| crystal | symmetry | system | theory | remark | result |
|---|---|---|---|---|---|
| Ag1 Ca2 Cu2(010) | C2/c, No. 15 | 8.4 Å film | DFT-PBEsol | - | density of states within about 0.2 eV of the Fermi level 0.521 states/eV per atom |
| Co1 Cu1 Ti6(100) | I4/mmm, No. 139 | 8.4 Å film | N12 | - | density of states within about 0.2 eV of the Fermi level 1.404 states/eV per atom |
| Au1 La4 Ru1(100) | C2/c, No. 15 | 8.3 Å film | DFT-PBEsol | - | density of states within about 0.2 eV of the Fermi level 1.204 states/eV per atom |
| Ni3 Ta1 | P63/mmc, No. 194 | - | DFT-PBEsol | - | density of states within about 0.2 eV of the Fermi level 0.509 states/eV per atom |
| Bi4 Ni1(100) | P4/nbm, No. 125 | 6.5 Å film | HISS+SOC | - | density of states within about 0.2 eV of the Fermi level 0.471 states/eV per atom |
| N3 W2 | P63/mmc, No. 194 | sheet, 1 layer | optB88-vdW | - | density of states within about 0.2 eV of the Fermi level 0.404 states/eV per atom |
| AuSnSb2 | Cmmm | (100) surface, 11.8 Å film | DFT-PBEsol | - | density of states within about 0.2 eV of the Fermi level 0.501 states/eV per atom |
| F1 Mn1 Se1 | P3m1, No. 156 | - | DFT-HSE06 | - | density of states within about 0.2 eV of the Fermi level 0.224 states/eV per atom; spin polarisation near the Fermi level 99.84 %; largest spin moment on one atom 4.178 μB |
| Au2 In2 La1(100) | I4/mmm, No. 139 | 8.7 Å film | vdW-DF2 | - | density of states within about 0.2 eV of the Fermi level 0.603 states/eV per atom |
| Au2 K1 Te2 Tl1 | P-3m1, No. 164 | - | DFT-PBEsol | - | density of states within about 0.2 eV of the Fermi level 0.044 states/eV per atom; shear modulus (Hill average) 14.80 GPa; Young's modulus (Hill average) 38.97 GPa; elastic constant C11 90.90 GPa; elastic constant C12 61.03 GPa; elastic constant C13 15.98 GPa |
| Ga3 Ge2 Ni1 Sc3(10-10) | P-62m, No. 189 | 17.2 Å film | DFT-r2SCAN | - | density of states within about 0.2 eV of the Fermi level 0.411 states/eV per atom |
| Mg3IrAu2 | P4/mmm | (110) surface, 4.4 Å film | DFT-PBEsol | - | density of states within about 0.2 eV of the Fermi level 0.706 states/eV per atom |
| Ti2AgAl3 | P3m1 | (11-20) surface, 8.7 Å film | rVV10 | - | density of states within about 0.2 eV of the Fermi level 0.833 states/eV per atom |
| Co1 Cr1 P2(001) | P21/m, No. 11 | 17.3 Å film | DFT-r2SCAN | - | density of states within about 0.2 eV of the Fermi level 0.722 states/eV per atom |
| Ca1 Zn5 Zr4 | P4/mmm, No. 123 | - | GAM | - | density of states within about 0.2 eV of the Fermi level 0.513 states/eV per atom |
| Au4 In3 Sb3(11-20) | P3m1, No. 156 | 9.1 Å film | BEEF-vdW | - | density of states within about 0.2 eV of the Fermi level 0.408 states/eV per atom |
| Au5 Cu1 | - | (100) film, about 10 Å thick | WC | doubtful | density of states within about 0.2 eV of the Fermi level 0.338 states/eV per atom |
| C2 N1 Ti6(001) | P42/mnm, No. 136 | 9.2 Å film | MS-PBEl | - | density of states within about 0.2 eV of the Fermi level 0.806 states/eV per atom |
| Ag2 Cu1 Mg1 | I4/mmm, No. 139 | - | r2SCAN+D3(BJ) | - | density of states within about 0.2 eV of the Fermi level 0.273 states/eV per atom; mean Fermi velocity 12.96 10⁵ m/s |
| Al2 Pt3 Sc1(10-10) | P63/mmc, No. 194 | 11.1 Å film | DFT-r2SCAN | - | density of states within about 0.2 eV of the Fermi level 0.509 states/eV per atom |
| Cr(001) | Pm-3n, No. 223 | 12.9 Å film | DFT (LDA) | - | density of states within about 0.2 eV of the Fermi level 1.117 states/eV per atom |
| Au1 Ir1 Ti4 | P4/mmm, No. 123 | - | GAM | - | density of states within about 0.2 eV of the Fermi level 0.514 states/eV per atom |
| Cu2 Ru1 Sc8(110) | C2/m, No. 12 | 4.5 Å film | r2SCAN+SOC | - | density of states within about 0.2 eV of the Fermi level 1.214 states/eV per atom |
| In3 Zr1 | - | (100) film, about 11 Å thick | WC | - | density of states within about 0.2 eV of the Fermi level 0.739 states/eV per atom |
| Ga1 Ni2 Zr1 | - | (110) film, about 8 Å thick, with In for the outermost Ga | DFT (LDA) | - | density of states within about 0.2 eV of the Fermi level 0.667 states/eV per atom |
| Pd1 Rh4(001) | Immm, No. 71 | 6.7 Å film | r2SCAN+D3(BJ) | - | density of states within about 0.2 eV of the Fermi level 1.974 states/eV per atom |
| Bi1 C2 Ge1 Ti4(11-20) | P-6m2, No. 187 | 7.9 Å film | DFT-PBEsol | doubtful | density of states within about 0.2 eV of the Fermi level 0.619 states/eV per atom |
| Mn1 Nb2 Ta2(001) | I4/mmm, No. 139 | 8.1 Å film | DFT-HSE06 | - | density of states within about 0.2 eV of the Fermi level 1.003 states/eV per atom |
| Ag1 Ba2 Sr1(010) | Pnma, No. 62 | 11.1 Å film | r2SCAN+rVV10 | - | density of states within about 0.2 eV of the Fermi level 1.402 states/eV per atom |
| Se1 Ti2(100) | C2/m, No. 12 | 6.9 Å film | DFT (LDA) | - | density of states within about 0.2 eV of the Fermi level 1.411 states/eV per atom |
| Ag2 Pd5(100) | C2/c, No. 15 | 12.3 Å film | DFT-PBEsol | - | density of states within about 0.2 eV of the Fermi level 1.528 states/eV per atom |
| Au6 Ba2 Ge3(10-10) | P-62m, No. 189 | 20.5 Å film | DFT-HSE06 | - | density of states within about 0.2 eV of the Fermi level 0.342 states/eV per atom |